Simulation summary

14H-silicon carbide
functional: DD-RSH-CAM
computed band-gap energy: 2.93 eV
measured: SiC (6H, P63mc): band gap 3.02 eV

cubic KBaCoF6 (F-43m)
functional: r2SCAN+U
average volume per atom: 14.3 Å^3/atom

AgMgInSe3 (Cm)
functional: HSE
valence band complexity factor N_v*K* from HSE06: 5.4
m_h* in the lightest direction (HSE06): 0.28 m₀
maximum effective mass of holes over all directions with the HSE06 hybrid functional: 26.67 m₀
minimum same-k energy spacing between the topmost valence band and the next near the valence band maximum in HSE06: 0.40 eV
assured HSE06 complexity factor for holes: 4.0
assured hole density-of-states effective mass (HSE06): 1.86 m₀

monoclinic SrYScTe4 (P2/m)
functional: HSE
computed E_g^dir: 1.05 eV
computed E_g^SOC: 0.77 eV
ρ: 5.00 g/cc
formation energy with respect to competing phases: 26 meV per atom

orthorhombic NbRu6Al5 (Immm)
functional: r²SCAN
ρ(300 K) for 8 nm × 8 nm wire (r2SCAN, SOC-corrected where applicable): 24.7 μΩ cm
Drude relaxation time at room temperature (r2SCAN, with any spin-orbit correction): 14.6 fs
phonon-limited resistivity at 77 K from the Ziman formula (r2SCAN, including any spin-orbit correction): 2.29 μΩ cm
plasma frequency ω_p (r²SCAN, with any spin-orbit correction): 4.19 eV
relative increase in electron-phonon resistivity with temperature at room temperature in r²SCAN (spin-orbit correction included, if any): 0.380 % per K
ρ_max/ρ_min over directions (r2SCAN, SOC-corrected where applicable): 1.67

tetragonal GdV2O4 (I4_1/amd)
functional: Boltzmann equation in r2SCAN
remark: without scattering by electrons or spins
r2SCAN Boltzmann-transport lattice thermal conductivity anisotropy (highest/lowest direction) at room temperature: 1.26
κ_lat along the lowest-conductivity axis (T = 300 K, r²SCAN): 5.99 W m-1 K-1
average lattice thermal conductivity at room temperature from the Boltzmann transport equation with r2SCAN: 7.03 W m-1 K-1

Ag2B2Te3Se (C2)
functional: r²SCAN
average volume per atom: 22.8 Å^3/atom

triclinic BGGSe (BaGa2GeSe6) (P1)
functional: r²SCAN
modulus of rigidity (G): 14 GPa
Young's modulus: 37 GPa

CrB-type YSi (Cmcm)
functional: G₀W₀@r2SCAN
G0W0 quasiparticle lifetime of electrons 2 eV above the Fermi level: 6.43 fs
electron IMFP at 2 eV (G0W0): 4.1 nm
electron IMFP at 5 eV (G0W0): 0.9 nm
inelastic lifetime τ of 2 eV holes in the G0W0 approximation: 7.8 fs
G0W0 hole inelastic mean free path at 2 eV: 1.9 nm

CdZn2Te3 (Cc)
functional: r2SCAN+rVV10
lattice thermal conductivity along the a axis at room temperature from the Boltzmann transport equation with r2SCAN: 6.18 W m-1 K-1
phonon thermal conductivity along b at room temperature from r²SCAN Boltzmann transport calculations: 5.47 W m-1 K-1
lattice thermal conductivity κ_L in the c direction at room temperature from the phonon BTE with the r2SCAN functional: 5.96 W m-1 K-1
mean free path above which phonons carry half of the heat at room temperature (Boltzmann transport, r²SCAN): 184.1 nm
isotopically pure average lattice thermal conductivity at room temperature (r2SCAN, BTE): 5.97 W m-1 K-1
four-phonon contribution to the total scattering rate of heat-carrying phonons at room temperature (dispersion-corrected r2SCAN): 17.7 %

Cr3Si-type V3As
functional: r2SCAN, from the optical spectrum
plasma frequency ω_p of the free electrons: 2.40 eV

rhombohedral CdAl4Sb4S (R3m)
functional: HSE
computed E_g^dir: 1.35 eV
computed E_g^SOC: 1.13 eV
ρ: 4.29 g/cc
formation energy with respect to competing phases: 7 meV per atom

AgPS (Pnma)
functional: strained cells' levels (r2SCAN, without spin-orbit coupling)
DP constant for holes: 3.0 eV

BaCdOTe (P63mc)
functional: PBEsol, with HSE06's band energies
momentum relaxation time τ_m for holes: 10 fs
μ_p ∥ c (uniaxial crystal): 4 cm² V⁻¹ s⁻¹
μ_h (best axis, full matrix elements): 59 cm² V⁻¹ s⁻¹
abs(S) at n_h = 10¹⁸ cm⁻³ (same model): 420 μV K⁻¹
hole density-of-states effective mass (HSE06 bands): 0.67 m₀
electron mobility perpendicular to the c axis in a tetragonal, trigonal or hexagonal crystal: 210 cm² V⁻¹ s⁻¹

hexagonal MgMn2 (P6_3/mmc), double counting: fixed, bands: r2scan, kelvin: 600, wavelength: 5000
functional: r2SCAN+DMFT at 600 K with a fixed double counting
E_g from paramagnetic DMFT optics: 0.0 eV
reflectivity at 5000 nm (DMFT): 82 %
α(5000 nm) from DMFT: 24.9 per μm
conductivity spectral weight from 0 to 0.5 eV in DMFT, normalised to its band-theory value: 59 %
DMFT solar absorptance of a flat surface: 37.1 %
light transmittance τ_v (metal film, thickness 10 nm, DMFT): 23 %

double perovskite strontium yttrium tantalate
functional: r2SCAN+rVV10
magnetization M: 0.00 μB per atom

triclinic ZnHPO4·H2O (P-1)
functional: BSE on r2SCAN
O K-edge linear dichroism: 2.10 Mb
BSE depth of the lowest-energy O K-edge XAS peak below the CBM: -1.3 eV

orthorhombic Zr4FeN2 (Cmcm)
functional: r²SCAN
maximum local magnetic moment: 1.82 Bohr magnetons
saturation magnetisation μ_0M_s: 0.00 T
spin polarization ratio at the Fermi energy (absolute value): 0.00 %
ferromagnetic stabilization energy relative to the lowest competing magnetic order: -19 meV per magnetic atom

cubic Zn2Ge3O8 (P4_332), temperature: 300
functional: GGA-PBEsol
κ_lat,c (300 K, BTE, PBEsol): 10.20 W m-1 K-1

cubic Fe3Ni13 (Im-3m)
functional: r²SCAN
bulk elastic modulus: 212 GPa

tetragonal Rb3Mn2Br7 (112) surface (I4/mmm)
functional: r²SCAN
surface energy σ: 0.20 J/m^2

tetragonal PbPd2O4 (I4_1/a)
functional: r²SCAN
average volume per atom: 12.2 Å^3/atom

zinc blende aluminum arsenide (F-43m)
functional: r²SCAN
E_f: -0.63 eV per atom
measured: formation enthalpy -116.3 kJ/mol (zincblende, 300 K)

trigonal Mg2CdO3 (P-3m1)
functional: r2SCAN0
computed band-gap energy: 4.96 eV